crystal  system  functional  remark  log10 of the uptake rate ratio of Cu(111) to Si3N4 at 150 °C
bare Cu(111) vs. amorphous Si3N4 (4.3 nm⁻² NH2, 4.3 nm⁻² NH)  initial uptake of Si(NCO)4 with no inhibitor, 10 Pa precursor partial pressure  transition-state theory on rev-vdW-DF2//r2SCAN+rVV10 (no better than guessing on published processes)  this method missed its lab check on sticking probabilities; first steps on ideal surfaces, not a film's selectivity; one patch of a glass that a learned potential made; the slab has a lower form; this approach missed its lab check on selectivity; uptake on Cu(111) may be too high  -9.3